Computed values

Compound & Space group & System & experiment & Method & Remark & Result \\
\hline
Ag2AlF5 & P4/mmm, no. 123 & - & - & PBEsol & doubtful & hole mass (harmonic mean over directions) 2.232 m_e \\
Sc2GaAl2N5 & Imm2, no. 44 & - & - & PBEsol & - & volume 12.1 Å³/atom \\
TaNbP2 & Imm2, no. 44 & neutral Ta antisite on the Nb site (Ta_Nb), 36-atom simulation cell, -2% equibiaxial strain parallel to (001), a {001} plane of the underlying tetragonal lattice & - & PBE & - & mean outward shift of the defect site's first shell of neighbours 0.001 Å; largest shift of a host atom 0.005 Å \\
Au2WS4 & P-42m, no. 111 & nanosheet, 1 ML & - & MACE-MPA-0+D3(BJ) (machine-learned potential) & - & cleavage energy 0.47 J/m2 \\
Si2CGe & R3m, no. 160 & - & - & PBE & - & lattice constant a 3.457 Å; lattice constant c 17.87 Å \\
Sb2Te3 & Pnma, no. 62 & neutral missing Te atom (v_Te) (site 2 of 3), Sb-rich limit, 40-atom supercell & - & LDA & doubtful: it includes the strain energy of another functional's geometry & formation energy 1.35 eV \\
Pd3Cu & I4/mmm & (100) surface, 3.8 Å film & - & PBEsol & - & mean distance to the nearest neighbour 2.591 Å; distance between the film's outermost nuclei 1.889 Å; shortest distance between two atoms 2.573 Å \\
hexagonal InN & - & (10-10) surface, film 6.1 angstroms in thickness & InN (P63mc): electron affinity 5.8 eV & r2SCAN & - & electron affinity 4.49 eV \\
NaLi6Sc & R-3m, no. 166 & - & - & PET-OMat-S (machine-learned potential) & without LO-TO splitting & highest zone-center phonon frequency 318 cm-1 \\
HfSiC2 & R3m, no. 160 & (11-20) surface, film 8.2 angstroms in thickness & - & PBE0@PBE & - & ionization energy 4.54 eV \\
TiWO5 & Pmn21, no. 31 & (100) surface, film 7.6 angstroms in thickness & - & HSEsol & - & calculated smallest direct gap 3.807 eV \\
Sc2GaN3 & P-3m1 & (10-10) surface, 5.5 Å film & - & revTPSS & - & electron affinity 3.21 eV \\
NaNbO3 & R3c, no. 161 & (11-20) surface, film 10.8 angstroms in thickness & - & LDA & - & ionization energy 6.86 eV \\
ScTaS6 & Pm, no. 6 & nanosheet, 1 ML & - & SevenNet-l3i5+D3(BJ) (machine-learned potential) & - & formation energy -1.07 eV/atom \\
In4GaSb5 & Imm2 & - & - & PET-OMAD-S (machine-learned potential) & - & volume 33.3 Å³/atom \\
stannite Cu2ZnSnS4 & - & substitutional P impurity at the S site (P_S), 1 of 16 replaced & - & PBEsol & - & lattice constant a 5.365 Å; lattice constant c 10.82 Å; mean distance from the doped site to its 4 nearest neighbours 2.304 Å; change in volume per atom 0.130 % \\
TaMoS2Se2 & P3m1 & P substituting for S (next to 3 Ta), 1 in 8 & - & vdW-DF-C09 & - & density of states within about 0.4 eV of the Fermi level 0.364 states/eV per atom \\
HfTiSi2 & P21/m, no. 11 & substitutional Nb impurity at the Hf site (Nb_Hf), 1 of 8 replaced & - & MACE-MPA-0 (machine-learned potential) & - & substitution energy 0.33 eV \\
Cu2O & Pn-3m, no. 224 & (111) surface, film 4.9 angstroms in thickness & Cu2O (cuprite, Pn-3m): electron affinity 3.1 eV (300 K, approximate value) & PBEsol+U & - & electron affinity 4.57 eV \\
TiSn2Se6 & R-3, no. 148 & - & - & PBE+D3(BJ) & - & lattice constant a 6.576 Å; lattice constant c 17.22 Å; density 5.864 g/cm³; mean distance to the nearest neighbour 2.617 Å; mean spacing of the layers 5.740 Å \\
CoNiSi2 & P21 & - & - & PBEsol & - & volume 10.9 Å³/atom \\
10H-PbI2 & - & - & PbI2 (P-3m1): band gap 2.3 eV & HSE06@PBE & - & calculated smallest direct gap 2.884 eV \\
SiGe3O8 & Immm, no. 71 & - & - & LDA & - & density 5.868 g/cm³; mean distance to the nearest neighbour 1.819 Å; lattice constant a 5.648 Å; lattice constant b 6.112 Å; lattice constant c 6.130 Å; mean distance from Si to its 6 nearest neighbours 1.797 Å \\
SnGe2SiO8 & P2, no. 3 & - & - & PBE & - & shear modulus (Hill average) 111.6 GPa; Young's modulus (Hill average) 286.0 GPa; Poisson's ratio (Hill average) 0.281; longitudinal speed of sound in a polycrystal 7.858 km/s; transverse speed of sound in a polycrystal 4.337 km/s; elastic Debye temperature 672.5 K \\